Simulation summary

PBE predicts that the (11-20) surface of Cd3HgZnTe5 [R3m] (9.2 Å film) has a conduction band minimum below the vacuum level of 4.0 eV.
PBEsol gives an InGa2Sb3(100) slab [I-4m2, No. 119] (t_film = 8.8 Å) a conduction band minimum below the vacuum level of 4.0 eV.
HSE06@PBE predicts that the (11-20) surface of AlYO3 [P3m1] (9.9 Å film) has a conduction band minimum below the vacuum level of 2.2 eV.
HSE06 gives a Li3PSe4(100) slab [I-42m, No. 121] (t_film = 11.9 Å) a conduction band minimum below the vacuum level of 3.6 eV.
LDA gives an In2AlP2As(11-20) slab [P3m1, No. 156] (t_film = 6.2 Å) a conduction band minimum below the vacuum level of 4.9 eV.
LDA predicts that a two-dimensional (2D) nanosheet of AsSbSeTe2 [R3m, No. 160] (thickness 1 layer) has a conduction band minimum below the vacuum level of 4.4 eV.
PBE+D3(BJ) predicts that a two-dimensional (2D) nanosheet of 4H-SnS2 (thickness 1 layer) has a conduction band minimum below the vacuum level of 5.2 eV. Experimentally, SnS2 (P-3m1) has an electron affinity of 4.24 eV.
r²SCAN+SOC predicts that a Ge3Sn(11-20) slab [P3m1, No. 156] (8.3 Å thick hydrogen-passivated film) has a conduction band minimum below the vacuum level of 3.4 eV.
HSE06 predicts that a ScInN2(110) slab [P4/mmm, No. 123] (t_film = 4.6 Å) has a conduction band minimum below the vacuum level of 3.5 eV.
HSE06@PBE gives a BNbO4(110) slab [I41/amd, No. 141] (t_film = 8.8 Å) a conduction band minimum below the vacuum level of 4.3 eV.
LDA gives the (110) surface of ScAlN2 [P4/mmm] (8.6 Å film) a conduction band minimum below the vacuum level of 2.7 eV.
revTPSS gives the (010) surface of Al3As2Sb [Imm2] (18.6 Å film) a conduction band minimum below the vacuum level of 4.4 eV.
optB88-vdW predicts that a two-dimensional (2D) nanosheet of HfSe2 has a conduction band minimum below the vacuum level of 5.2 eV.
PBE gives a SiGe(11-20) slab [P3m1, No. 156] (7.9 Å thick hydrogen-passivated film) a conduction band minimum below the vacuum level of 3.4 eV.
r2SCAN gives an ilmenite-type MgSiO3(11-20) slab (t_film = 7.1 Å) a conduction band minimum below the vacuum level of 2.6 eV.
RPBE gives a GaAl2SbAs2(100) slab [I-4m2, No. 119] (t_film = 4.2 Å) a conduction band minimum below the vacuum level of 3.4 eV.